Calculated properties

According to DFT (PBEsol), a neutral Cd interstitial (Cd_i) in cubic AuCdSb [F-43m] (24-atom cell, μi = μi(pure element)) has a formation energy of 1.6 eV.